First-principles data

When Si-doped GaP (F-43m, 7.7×10²⁰ cm⁻³, 3.12% of Ga sites substituted) (periodically repeated neutral dopants, lattice constants fixed at the undoped r2SCAN values, no SOC) is calculated with HSE06 on r2SCAN geometries (remark: not checked against measurements), the change in VBM energy due to doping, with the host atom cores as reference is -0.054 eV, the VBM spectral weight is 99 %, the silicon character of the valence band edge is 0.4 %, the CBM energy of the doped crystal relative to the pristine CBM, after alignment at the host cores is -0.117 eV, the unfolded spectral weight of the conduction band minimum is 91 % and the Si character at the bottom of the conduction band is 4.5 %.

We ran TASK on r2SCAN geometries on V-doped SiGe (F-43m, 3.7×10²⁰ cm⁻³, 1.56% of Ge sites substituted) (atomically ordered alloy, neutral dopants on a regular lattice, r2SCAN cell of the dopant-free crystal, SOC off) (remark: not checked against measurements) and found that its change in VBM energy due to doping, with the host atom cores as reference is -0.019 eV, its VBM spectral weight is 91 %, its vanadium character of the valence band edge is 6.3 %, its valence band edge spin splitting (minority minus majority) is 0.114 eV, its CBM energy of the doped crystal relative to the pristine CBM, after alignment at the host cores is 0.037 eV and its unfolded spectral weight of the conduction band minimum is 91 %.

We ran LAK on r2SCAN geometries on GaN:In (P63mc, [In] = 2.7×10²¹ cm⁻³, 6.25% of Ga sites) (periodically repeated neutral dopants, lattice constants fixed at the undoped r2SCAN values, no SOC) (remark: not checked against measurements) and found that its change in VBM energy due to doping, with the host atom cores as reference is 0.073 eV, its VBM spectral weight is 90 %, its indium character of the valence band edge is 4.7 %, its CBM energy of the doped crystal relative to the pristine CBM, after alignment at the host cores is -0.071 eV, its unfolded spectral weight of the conduction band minimum is 99 % and its In character at the bottom of the conduction band is 5.1 %.

We ran LAK on r2SCAN geometries on AlSb (F-43m) with C on 6.25% of the Al sites (1.1×10²¹ cm⁻³) (periodic array of neutral dopants, at the undoped r2SCAN+rVV10 lattice, no spin-orbit coupling) (remark: not checked against measurements) and found that its change in VBM energy due to doping, with the host atom cores as reference is 0.015 eV, its VBM spectral weight is 94 %, its carbon character of the valence band edge is 1.2 %, its valence band edge spin splitting (minority minus majority) is 0.031 eV, its CBM energy of the doped crystal relative to the pristine CBM, after alignment at the host cores is 0.010 eV and its unfolded spectral weight of the conduction band minimum is 83 %.

When AlN (P63mc) with Sn on 6.25% of the Al sites (3.0×10²¹ cm⁻³) (periodic array of neutral dopants, at the undoped r2SCAN lattice, no spin-orbit coupling) is calculated with r2SCAN (remark: not checked against measurements; its carriers are neither clearly free nor bound), the change in VBM energy due to doping, with the host atom cores as reference is -0.033 eV, the VBM spectral weight is 89 %, the tin character of the valence band edge is 1.8 % and the valence band edge spin splitting (minority minus majority) is 0.072 eV.

We ran LAK on r2SCAN geometries on α-Ga2O3 (R-3c) with Sn on 6.25% of the Ga sites (2.6×10²¹ cm⁻³) (periodic array of neutral dopants, at the undoped r2SCAN lattice, no spin-orbit coupling) (remark: not checked against measurements) and found that its change in VBM energy due to doping, with the host atom cores as reference is -0.107 eV, its VBM spectral weight is 97 %, its tin character of the valence band edge is 0.3 %, its CBM energy of the doped crystal relative to the pristine CBM, after alignment at the host cores is -0.223 eV, its unfolded spectral weight of the conduction band minimum is 98 % and its Sn character at the bottom of the conduction band is 7.8 %.

We ran r2SCAN on r2SCAN+rVV10 geometries on iodine-doped 2H-MoTe2 (P63/mmc) at a doping level of 5.4×10²⁰ atoms/cm³ (2.08% Te-site substitution) (bulk layered compound, periodic impurities in the neutral charge state, lattice vectors from r2SCAN+rVV10 before doping, SOC off) (remark: not checked against measurements) and found that its change in VBM energy due to doping, with the host atom cores as reference is -0.020 eV, its VBM spectral weight is 99 %, its iodine character of the valence band edge is 0.1 %, its CBM energy of the doped crystal relative to the pristine CBM, after alignment at the host cores is -0.047 eV, its unfolded spectral weight of the conduction band minimum is 93 % and its I character at the bottom of the conduction band is 1.7 %.

When Cl-doped ZnSe (F-43m, 3.4×10²⁰ cm⁻³, 1.56% of Se sites substituted) (periodically repeated neutral dopants, lattice constants fixed at the undoped r2SCAN values, no SOC) is calculated with LAK on r2SCAN geometries (remark: not checked against measurements), the change in VBM energy due to doping, with the host atom cores as reference is -0.027 eV, the VBM spectral weight is 97 %, the chlorine character of the valence band edge is 0.2 %, the CBM energy of the doped crystal relative to the pristine CBM, after alignment at the host cores is -0.065 eV, the unfolded spectral weight of the conduction band minimum is 98 % and the Cl character at the bottom of the conduction band is 1.0 %.

When GaN:Ti (P63mc, [Ti] = 2.7×10²¹ cm⁻³, 6.25% of Ga sites) (neutral dopant superlattice, lattice fixed at the undoped r2SCAN value, Cs site, without SOC) is calculated with r2SCAN (remark: not checked against measurements; another form is close in energy, and other methods may prefer it; dopant states pin the Fermi level, so the carrier count is an estimate), the change in VBM energy due to doping, with the host atom cores as reference is -0.107 eV, the VBM spectral weight is 86 %, the titanium character of the valence band edge is 0.7 %, the valence band edge spin splitting (minority minus majority) is 0.005 eV, the CBM energy of the doped crystal relative to the pristine CBM, after alignment at the host cores is 0.091 eV and the unfolded spectral weight of the conduction band minimum is 96 %.

When cubic SrTiO3 (Pm-3m) doped with Y on 6.25% of the Sr sites (1.0×10²¹ cm⁻³) (periodically repeated neutral dopants, lattice constants fixed at the undoped r2SCAN values, no SOC) is calculated with HSE06 on r2SCAN geometries (remark: not checked against measurements; forms that distort the whole host were lower), the change in VBM energy due to doping, with the host atom cores as reference is -0.045 eV, the VBM spectral weight is 99 %, the yttrium character of the valence band edge is 0.1 %, the CBM energy of the doped crystal relative to the pristine CBM, after alignment at the host cores is 0.025 eV, the unfolded spectral weight of the conduction band minimum is 100 % and the Y character at the bottom of the conduction band is 0.5 %.

When c-Ge (Fd-3m) at a substitutional S doping level of 6.8×10²⁰ cm⁻³ (atomic fraction 1.56%) (periodic dopants in the neutral charge state, undoped r2SCAN lattice vectors, spin-orbit effects omitted, bottom of the conduction band taken at L) is calculated with LAK on r2SCAN geometries (remark: not checked against measurements; its carriers are neither clearly free nor bound), the change in VBM energy due to doping, with the host atom cores as reference is -0.109 eV, the VBM spectral weight is 95 %, the sulfur character of the valence band edge is 1.7 %, the CBM energy of the doped crystal relative to the pristine CBM, after alignment at the host cores is -0.132 eV, the unfolded spectral weight of the conduction band minimum is 92 % and the S character at the bottom of the conduction band is 2.3 %.

When ZnSe (F-43m) with P on 1.56% of the Se sites (3.4×10²⁰ cm⁻³) (periodic array of neutral dopants, at the undoped r2SCAN lattice, no spin-orbit coupling) is calculated with r2SCAN (remark: not checked against measurements), the change in VBM energy due to doping, with the host atom cores as reference is 0.093 eV, the VBM spectral weight is 83 %, the phosphorus character of the valence band edge is 8.1 %, the CBM energy of the doped crystal relative to the pristine CBM, after alignment at the host cores is 0.040 eV, the unfolded spectral weight of the conduction band minimum is 99 % and the P character at the bottom of the conduction band is 0.7 %.

We ran r2SCAN on As-doped InP (F-43m, 3.1×10²⁰ cm⁻³, 1.56% of P sites substituted) (regular array of uncharged dopant atoms, r2SCAN+rVV10-optimized cell of the undoped host, spin-orbit effects omitted) (remark: not checked against measurements) and found that its change in VBM energy due to doping, with the host atom cores as reference is 0.008 eV, its VBM spectral weight is 100 %, its arsenic character of the valence band edge is 1.6 %, its CBM energy of the doped crystal relative to the pristine CBM, after alignment at the host cores is 0.000 eV, its unfolded spectral weight of the conduction band minimum is 100 % and its As character at the bottom of the conduction band is 0.6 %.

We ran LAK on r2SCAN+rVV10 geometries on bromine-doped 2H-MoSe2 (P63/mmc) at a doping level of 6.7×10²⁰ atoms/cm³ (2.08% Se-site substitution) (bulk layered compound, periodic impurities in the neutral charge state, lattice vectors from r2SCAN+rVV10 before doping, SOC off) (remark: not checked against measurements) and found that its change in VBM energy due to doping, with the host atom cores as reference is -0.026 eV, its VBM spectral weight is 99 %, its bromine character of the valence band edge is 0.1 %, its CBM energy of the doped crystal relative to the pristine CBM, after alignment at the host cores is -0.066 eV, its unfolded spectral weight of the conduction band minimum is 91 % and its Br character at the bottom of the conduction band is 1.7 %.

We ran TASK on r2SCAN geometries on InGaZnO4:Sn (R3m) at a doping concentration of 4.9×10²⁰ cm⁻³ (4% of Zn replaced) (gallium and zinc occupying different crystal layers, neutral dopant superlattice, r2SCAN cell parameters of the undoped host, SOC excluded) (remark: not checked against measurements) and found that its change in VBM energy due to doping, with the host atom cores as reference is -0.040 eV, its VBM spectral weight is 90 %, its tin character of the valence band edge is 0.0 %, its CBM energy of the doped crystal relative to the pristine CBM, after alignment at the host cores is -0.165 eV, its unfolded spectral weight of the conduction band minimum is 95 % and its Sn character at the bottom of the conduction band is 3.3 %.

When hexagonal SiC (4H, P6₃mc) containing 7.6×10²⁰ Ti atoms/cm³ in place of 1.56% of the C atoms (ordered array of neutral impurities on quasi-cubic (k) sites, 4 nearest-neighbor Si, pure host's r2SCAN lattice, local symmetry C1h, spin-orbit coupling neglected) is calculated with LAK on r2SCAN geometries (remark: not checked against measurements), the change in VBM energy due to doping, with the host atom cores as reference is -0.081 eV, the VBM spectral weight is 87 %, the titanium character of the valence band edge is 1.3 %, the CBM energy of the doped crystal relative to the pristine CBM, after alignment at the host cores is 0.047 eV, the unfolded spectral weight of the conduction band minimum is 66 % and the Ti character at the bottom of the conduction band is 22 %.

We ran r2SCAN on AlN:O (P63mc, [O] = 3.0×10²¹ cm⁻³, 6.25% of N sites) (periodically repeated neutral dopants, lattice constants fixed at the undoped r2SCAN values, no SOC) (remark: not checked against measurements) and found that its change in VBM energy due to doping, with the host atom cores as reference is -0.142 eV, its VBM spectral weight is 96 %, its oxygen character of the valence band edge is 1.5 %, its CBM energy of the doped crystal relative to the pristine CBM, after alignment at the host cores is -0.662 eV, its unfolded spectral weight of the conduction band minimum is 74 % and its O character at the bottom of the conduction band is 12 %.

We ran LAK on r2SCAN geometries on C-doped GaP (F-43m, 3.9×10²⁰ cm⁻³, 1.56% of Ga sites substituted) (periodically repeated neutral dopants, lattice constants fixed at the undoped r2SCAN values, no SOC) (remark: not checked against measurements) and found that its change in VBM energy due to doping, with the host atom cores as reference is -0.011 eV, its VBM spectral weight is 98 %, its carbon character of the valence band edge is 0.2 %, its valence band edge spin splitting (minority minus majority) is 0.001 eV, its CBM energy of the doped crystal relative to the pristine CBM, after alignment at the host cores is -0.056 eV and its unfolded spectral weight of the conduction band minimum is 61 %.

When SiGe (F-43m) with Mg on 6.25% of the Si sites (1.5×10²¹ cm⁻³) (ordered alloy, periodic array of neutral dopants, at the undoped r2SCAN lattice, no spin-orbit coupling) is calculated with LAK on r2SCAN geometries (remark: not checked against measurements), the change in VBM energy due to doping, with the host atom cores as reference is 0.454 eV, the VBM spectral weight is 73 %, the magnesium character of the valence band edge is 2.9 %, the CBM energy of the doped crystal relative to the pristine CBM, after alignment at the host cores is 0.149 eV, the unfolded spectral weight of the conduction band minimum is 94 % and the Mg character at the bottom of the conduction band is 0.8 %.

We ran HSE06 on r2SCAN+rVV10 geometries on γ-InSe (R3m) with Br on 6.25% of the Se sites (1.1×10²¹ cm⁻³) (bulk layered crystal, periodic array of neutral dopants, site beside 3 In (in its layer's upper half, along z), at the undoped r2SCAN+rVV10 lattice, site symmetry 3m, no spin-orbit coupling) (remark: not checked against measurements; another form is close in energy, and other methods may prefer it; its carriers are neither clearly free nor bound) and found that its change in VBM energy due to doping, with the host atom cores as reference is -0.111 eV, its VBM spectral weight is 96 % and its bromine character of the valence band edge is 1.9 %.

When Zn2SnO4 (P4122) with Ce on 12.5% of the Sn sites (1.5×10²¹ cm⁻³) (periodic array of neutral dopants, at the undoped r2SCAN lattice, no spin-orbit coupling) is calculated with r2SCAN (remark: not checked against measurements), the change in VBM energy due to doping, with the host atom cores as reference is 0.002 eV, the VBM spectral weight is 96 %, the cerium character of the valence band edge is 0.7 %, the CBM energy of the doped crystal relative to the pristine CBM, after alignment at the host cores is 0.204 eV, the unfolded spectral weight of the conduction band minimum is 87 % and the Ce character at the bottom of the conduction band is 1.9 %.

We ran TASK on r2SCAN geometries on wurtzite CdSe (P63mc) with Cl on 6.25% of the Se sites (1.1×10²¹ cm⁻³) (periodic array of neutral dopants, at the undoped r2SCAN+rVV10 lattice, no spin-orbit coupling) (remark: not checked against measurements) and found that its change in VBM energy due to doping, with the host atom cores as reference is -0.051 eV, its VBM spectral weight is 86 %, its chlorine character of the valence band edge is 0.2 %, its CBM energy of the doped crystal relative to the pristine CBM, after alignment at the host cores is -0.186 eV, its unfolded spectral weight of the conduction band minimum is 98 % and its Cl character at the bottom of the conduction band is 2.0 %.

When Zn2SnO4 (P4122) with 12.5% of the Sn sites occupied by Ge (1.5×10²¹ cm⁻³) (periodically repeated neutral dopants, lattice constants fixed at the undoped r2SCAN values, no SOC) is calculated with TASK on r2SCAN geometries (remark: not checked against measurements), the change in VBM energy due to doping, with the host atom cores as reference is 0.008 eV, the VBM spectral weight is 98 %, the germanium character of the valence band edge is 0.1 %, the CBM energy of the doped crystal relative to the pristine CBM, after alignment at the host cores is -0.007 eV, the unfolded spectral weight of the conduction band minimum is 100 % and the Ge character at the bottom of the conduction band is 3.1 %.

When cubic BN (F-43m) doped with Be on 3.12% of the B sites (2.7×10²¹ cm⁻³) (periodically repeated neutral dopants, lattice constants fixed at the undoped r2SCAN values, no SOC) is calculated with LAK on r2SCAN geometries (remark: not checked against measurements), the change in VBM energy due to doping, with the host atom cores as reference is 0.144 eV, the VBM spectral weight is 96 %, the beryllium character of the valence band edge is 1.8 %, the CBM energy of the doped crystal relative to the pristine CBM, after alignment at the host cores is 0.110 eV, the unfolded spectral weight of the conduction band minimum is 99 % and the Be character at the bottom of the conduction band is 1.3 %.

We ran r2SCAN on cubic SrTiO3 (Pm-3m) with La on 3.7% of the Sr sites (6.2×10²⁰ cm⁻³) (periodic array of neutral dopants, at the undoped r2SCAN lattice, no spin-orbit coupling) (remark: not checked against measurements; forms that distort the whole host were lower) and found that its change in VBM energy due to doping, with the host atom cores as reference is -0.035 eV, its VBM spectral weight is 100 %, its lanthanum character of the valence band edge is 0.1 %, its CBM energy of the doped crystal relative to the pristine CBM, after alignment at the host cores is 0.036 eV, its unfolded spectral weight of the conduction band minimum is 100 % and its La character at the bottom of the conduction band is 0.1 %.

We ran HSE06 on r2SCAN+rVV10 geometries on molybdenum-doped 2H-WS2 (P63/mmc) at a doping level of 7.7×10²⁰ atoms/cm³ (4.17% W-site substitution) (bulk layered compound, periodic impurities in the neutral charge state, lattice vectors from r2SCAN+rVV10 before doping, SOC off) (remark: not checked against measurements) and found that its change in VBM energy due to doping, with the host atom cores as reference is -0.008 eV, its VBM spectral weight is 100 %, its molybdenum character of the valence band edge is 3.9 %, its CBM energy of the doped crystal relative to the pristine CBM, after alignment at the host cores is -0.012 eV, its unfolded spectral weight of the conduction band minimum is 97 % and its Mo character at the bottom of the conduction band is 9.7 %.

We ran r2SCAN on MgZnO2 (Pmc21) with W on 12.5% of the Mg sites (2.6×10²¹ cm⁻³) (ordered alloy, periodic array of neutral dopants, at the undoped r2SCAN lattice, no spin-orbit coupling) (remark: not checked against measurements; the host is distorted throughout the cell) and found that its change in VBM energy due to doping, with the host atom cores as reference is -0.072 eV, its VBM spectral weight is 59 %, its tungsten character of the valence band edge is 0.3 % and its valence band edge spin splitting (minority minus majority) is 0.022 eV.

We ran r2SCAN on diamond (Fd-3m) with Sn on 1.56% of the C sites (2.8×10²¹ cm⁻³) (periodic array of neutral dopants, at the undoped r2SCAN lattice, no spin-orbit coupling) (remark: not checked against measurements) and found that its change in VBM energy due to doping, with the host atom cores as reference is 0.537 eV, its VBM spectral weight is 64 %, its tin character of the valence band edge is 14 %, its CBM energy of the doped crystal relative to the pristine CBM, after alignment at the host cores is -0.031 eV, its unfolded spectral weight of the conduction band minimum is 91 % and its Sn character at the bottom of the conduction band is 4.1 %.

When CdTe (F-43m) with Br on 6.25% of the Te sites (9.0×10²⁰ cm⁻³) (periodic array of neutral dopants, at the undoped r2SCAN+rVV10 lattice, no spin-orbit coupling) is calculated with r2SCAN (remark: not checked against measurements), the change in VBM energy due to doping, with the host atom cores as reference is -0.112 eV, the VBM spectral weight is 92 %, the bromine character of the valence band edge is 0.9 %, the CBM energy of the doped crystal relative to the pristine CBM, after alignment at the host cores is -0.198 eV, the unfolded spectral weight of the conduction band minimum is 96 % and the Br character at the bottom of the conduction band is 1.9 %.

We ran HSE06 on r2SCAN geometries on F-43m GaSb with [Sn_Ga] = 1.1×10²¹ cm⁻³ (6.25% of Ga sites) (regular array of uncharged dopant atoms, r2SCAN+rVV10-optimized cell of the undoped host, spin-orbit effects omitted) (remark: not checked against measurements) and found that its change in VBM energy due to doping, with the host atom cores as reference is -0.053 eV, its VBM spectral weight is 99 %, its tin character of the valence band edge is 1.6 %, its CBM energy of the doped crystal relative to the pristine CBM, after alignment at the host cores is -0.101 eV, its unfolded spectral weight of the conduction band minimum is 94 % and its Sn character at the bottom of the conduction band is 5.5 %.

We ran LAK on r2SCAN geometries on GaAlAs2 (P-4m2) with Si on 1.56% of the As sites (3.4×10²⁰ cm⁻³) (ordered alloy, periodic array of neutral dopants, at the undoped r2SCAN lattice, no spin-orbit coupling) (remark: not checked against measurements) and found that its change in VBM energy due to doping, with the host atom cores as reference is 0.089 eV, its VBM spectral weight is 89 %, its silicon character of the valence band edge is 5.0 %, its CBM energy of the doped crystal relative to the pristine CBM, after alignment at the host cores is 0.028 eV, its unfolded spectral weight of the conduction band minimum is 99 % and its Si character at the bottom of the conduction band is 0.2 %.

We ran HSE06 on r2SCAN geometries on R3m InGaZnO4 with 6.25% of the O atoms replaced by Br (3.1×10²¹ cm⁻³) (layered host with Ga and Zn in separate planes, neutral periodic dopants, site surrounded by 1 Ga and 3 Zn, undoped r2SCAN lattice kept, Wyckoff site symmetry 3m, no SOC) (remark: not checked against measurements; the structure may be peculiar to so small a cell) and found that its change in VBM energy due to doping, with the host atom cores as reference is -0.276 eV, its VBM spectral weight is 53 %, its bromine character of the valence band edge is 21 %, its CBM energy of the doped crystal relative to the pristine CBM, after alignment at the host cores is -0.403 eV, its unfolded spectral weight of the conduction band minimum is 89 % and its Br character at the bottom of the conduction band is 1.6 %.